DFT results

NaLi7O4 (Cm) / DFT (PBEsol) / calculated E_g (direct): 4.315 eV
HfV2TiSi4 (R3m) / vdW-DF-cx / average volume per atom: 15.0 Å^3/atom
Au2CuIn3Sn6 (P3m1) / PBE+D3 (remark: doubtful: it includes the strain energy of another functional's geometry) / E_form: 0.00 eV atom⁻¹
Mn3Ni3AsP2 (P-6), +2.4% (0001) biaxial strain / DFT (PBEsol) / strain perpendicular to the (0001) plane: -2.813 %
SnSbBr (P3m1) / r2SCAN meta-GGA / Fermi velocity averaged over the Fermi surface: 3.038 10⁵ m/s
HgCuBr2 (P-4m2) / r2SCAN+D3(BJ) / calculated band gap: 0.00 eV
CuAu-I-type Ga2SbAs / r2SCAN meta-GGA / average volume per atom: 25.7 Å^3/atom
PZT 50/50 (Amm2) / DFT (PBEsol) (remark: without LO-TO splitting) / top zone-centre optical mode: 717 cm^-1
Pb3ZnS2Te2 (P4/mmm) / MACE-MPA-0 (machine-learned potential) / average volume per atom: 29.6 Å^3/atom
RbSn2PCl6 (P4/mmm), +1.2% (100) biaxial strain / SCAN / calculated band gap: 0.00 eV
Mg2ZnO3 (P-3m1), -1% uniaxial deformation along [0001] / DFT (PBEsol) / calculated band gap: 3.10 eV
RuCuAl2 (Cmme), +2.4% uniaxial deformation along [100] / SCAN / calculated band gap: 0.00 eV